Calculated properties

At the hybrid DFT (HSE06) level, As$_{Se}$ in monoclinic Cu$_{2}$InSeS$_{2}$ (space group No. 9) (1 out of 6) shows an energy of substitution of 1.07 eV. According to DD-r2SCANH, Se$_{Zn}$ (site 2 of 5) in monoclinic ZnS (space group No. 8) (1 out of 15) has a computed widest band gap in the vicinity of the Fermi level of 2.766 eV and a computed occupied-unoccupied gap of 2.766 eV. In the lab, ZnS (sphalerite, F-43m) shows a band gap of 3.8 eV (p-type). According to DFT (PBEsol), Hf$_{Ti}$ in tetragonal TiCuAl$_{4}$ (space group No. 139) (1 out of 4) has a density of states N(E) averaged over approximately E$_{F}$ ± 0.4 eV of 0.810 states/eV per atom. According to hybrid DFT (HSE06), a film with its surfaces parallel to the (100) planes of SrPdAuAs$_{2}$ (around 9 Å in thickness, indices relative to the ordered structure's axes, outermost Au exchanged for Ag) has a density of states N(E) averaged over approximately E$_{F}$ ± 0.2 eV of 0.312 states/eV per atom. According to DFT (PBEsol), the (100) facet of orthorhombic BaZnO$_{2}$ (space group No. 33) (film 12.6 angstroms in thickness) has an electron affinity of 1.07 eV. According to hybrid DFT (HSE06), a film with its surfaces parallel to the (110) planes of Sc$_{3}$Pd$_{2}$Zn (t ≈ 9 Å, outermost Pd atoms replaced with Au) has a computed band gap E$_{g}$ of 0.00 eV. At the vdW-DF2 level, Ca2AuBi (space group Fm-3m) shows a computed minimum direct band gap of 0.161 eV. At the DFT-LDA level, orthorhombic ordered ZnS$_{0.5}$Se$_{0.5}$ (space group No. 31) shows a mean atomic volume of 19.9 Å^3/atom. At the DFT (PBEsol) level, the (110) facet of CsCl-type ErZn (film 7.4 angstroms in thickness) shows a work function of 3.32 eV. At the BEEF-vdW level, Rh$_{Zn}$ in chalcopyrite ZnSnP$_{2}$ (space group No. 122) (1 out of 10) (remark: doubtful: it includes the strain energy of another functional's geometry) shows an energy of substitution of 1.16 eV. At the DFT (r2SCAN) level, the (11$\bar{2}$0) facet of rhombohedral In$_{3}$Te (space group No. 166) (film 4.1 angstroms in thickness) shows a work function of 4.14 eV. At the DFT (PBEsol) level, tetragonal LiMnPt$_{2}$Sn$_{2}$ (space group No. 115) shows a mean atomic volume of 19.3 Å^3/atom.